Computed values

| Crystal | Symmetry | System | Theory | Remark | Result |
|---|---|---|---|---|---|
| Bi2SiO5 | Cmc21 | -2% uniaxial strain along [100] | PET-OMAD-S+D3(BJ) (machine-learned potential) | - | V/N 13 Å3/atom |
| BaZnH2O2At2 | Cm | - | rMGGAC | - | electron effective mass m* 0.36 m0 |
| BaCdBiH | P3m1 | - | r²SCAN-L | - | electron effective mass m* 0.07 m0 |
| Sr2GeO4 | I4/mmm | - | r2SCAN | - | total (electronic + ionic) dielectric constant 16 |
| Ti2Ta4N3 | Cm | - | HSE06 | - | calculated bandgap energy 0.0 eV |
| Sn3Si2 | R3m | - | r2SCAN | - | volumetric mass density 4.765 g/cm^3; mean distance to the closest neighbouring atom 2.576 Å; unit-cell edge length a 4.334 Å; c-axis lattice parameter 53.01 Å; average bond length from Si to its 4 closest atoms 2.596 Å |
| Ga2Te5 | I4/m | - | PBEsol | - | elastic constant C33 66.68 GPa; elastic constant C44 17.65 GPa; isotropic Poisson ratio (VRH) 0.164; speed of sound (longitudinal, polycrystalline) 2.839 km s⁻¹; S-wave velocity of the polycrystalline material 1.800 km s⁻¹; Debye characteristic temperature from elastic data 189.4 K |
| MoCu2 | I4/mmm | - | HSE06 | - | Debye characteristic temperature from elastic data 371.4 K |
| BeHgMg2Te4 | R3m | - | PBEsol | - | calculated bandgap energy 0.9 eV |
| Sn4SSe2Te | P4/mmm | - | LDA | - | calculated bandgap energy 0.0 eV |
| Mo3S4Se2 | P3m1 | lattice parameters set to Zr3S4Se2 values | PBEsol+SOC | - | density of states within about 0.2 eV of the Fermi energy 1.295 states/eV per atom; largest atomic spin magnetic moment 0.807 μ_B; maximum absolute local orbital moment 0.067 μ_B |
| PbTi2SnO6 | Amm2 | ε_biax = +3.6% in the (001) plane, all other strains zero | r2SCAN | - | strain energy 29.79 meV atom⁻¹; avg. in-plane stress (+ = tension) 8.998 GPa |
| ZrTiPt2Si2 | P-4m2 | - | r2SCAN | without LO-TO splitting | highest-frequency Γ mode without LO–TO splitting 354 1/cm |
| Al3Ga2P3Se3 | Pmm2 | - | HSE06 | - | volumetric mass density 3.685 g/cm^3; mean distance to the closest neighbouring atom 2.367 Å; unit-cell edge length a 3.861 Å; length of lattice vector b 11.61 Å; c-axis lattice parameter 5.532 Å; average bond length from Ga to its 4 closest atoms 2.385 Å |
| Ti3Ru | Immm | - | PBEsol | - | formation energy per atom -0.4 eV atom⁻¹ |
| VIr3 | Pm-3m | uniaxial ε_[001] = +3%, ε_⊥ = 0 | HSE06 | - | density of states within about 0.2 eV of the Fermi energy 0.354 states/eV per atom; mean carrier speed at the Fermi energy 6.368 10⁵ m/s; strain energy 22.13 meV atom⁻¹; longitudinal stress in uniaxial tension (+) or compression (−) 16.82 GPa |
| PtCdAg2 | P4mm | - | HSE06 | doubtful: it includes the strain energy of another functional's geometry | formation energy per atom -0.2 eV atom⁻¹ |
| Mo2O2I7Br | P1 | - | LDA | - | V/N 28 Å3/atom |
| Sn2SiGe5 | Cm | ε_biax = +3% in the (001) plane, all other strains zero | r2SCAN | - | calculated bandgap energy 0.0 eV |
| Sr4O2I3Br | Cm | - | PBEsol | doubtful | electron effective mass m* 0.53 m0 |
| NaY2AgSe4 | P2/m | under 3 GPa | r2SCAN | - | maximum distance from Ag to its first-shell neighbors 2.904 Å; ΔV/V -5.110 % |
| MgAg2HfTe4 | I-42m | - | PBEsol | - | Debye characteristic temperature from elastic data 126.4 K |
| Zn4HfSn3O12 | P-1 | - | MACE-MPA-0 (machine-learned potential) | - | G_VRH 80.75 GPa; Young's modulus E in the Hill approximation 210.0 GPa; maximum zone-centre vibrational frequency of the computational cell 703.2 1/cm; isotropic Poisson ratio (VRH) 0.300; speed of sound (longitudinal, polycrystalline) 6.295 km s⁻¹; S-wave velocity of the polycrystalline material 3.362 km s⁻¹ |
| Sr2CN2F2 | P-3m1 | -0.5% [1-100] uniaxial strain | r2SCAN | - | lowest Γ-point phonon frequency excluding acoustic modes (imaginary reported as negative) 69.73 1/cm |